Simulation summary

Calculations on the reaction O-AlMe2* + N2O → O-AlMe(OMe)* + N2 (oxidant's insertion; following O-H* + AlMe3 → O-AlMe2* + CH4; the grafted Al is bonded to one O and one OH of the surface) on hydroxylated α-Al2O3(0001), with 15.3 bridging OH per nm² (1.37 nm² cell) with r²SCAN+rVV10 yield a R(Al-O) in the transition-state geometry, new bond of 1.95 Å, a R(C-O) in the transition-state geometry, new bond of 2.25 Å, a TS bond length of the Al–C bond that is cleaved of 2.16 Å, a TS bond length of the O–N bond that is cleaved of 1.43 Å and a minimum possible magnitude of the imaginary frequency at the saddle point of 692 1/cm.